Within AM05, a (001)-oriented surface of NbNa3Se4 (I-43m) (18.4 Å thick film) is found to have an EA of 4.2 eV. The (010) surface of SrSnS2 (Cm) (11.7 Å film) was studied in TASK, where its EA equals 1.3 eV. A (010)-oriented surface of KNO2 (P21/c) (4.8 Å thick film) was studied in DFT (PBEsol), where its EA equals 2.6 eV. A (100)-oriented surface of Ag2Cs3Cl3Br2 (I4/mmm) (5.1 Å thick film) was studied in DFT (LDA), where its EA equals 2.7 eV. Within r²SCAN+D4, the (100) surface of Rb2HOBr (P21/m) (13.1 Å film) is found to have an EA of 0.7 eV. A (100)-oriented surface of AlIn4N5 (I-4m2) (5.1 Å thick film) was studied in TASK (remark: doubtful: the cells may differ in a second way, such as a distortion that only some of them made, so their differences needn't come from the stated change), where its EA equals 3.7 eV. Within HSEsol, a 2D sheet of H3OBr (R3m) (1-layer) (remark: doubtful) is found to have an EA of 2.1 eV. Within DFT (PBEsol), a (11-20)-oriented surface of FeRaLiF6 (P312) (8.0 Å thick film) is found to have an EA of 5.3 eV.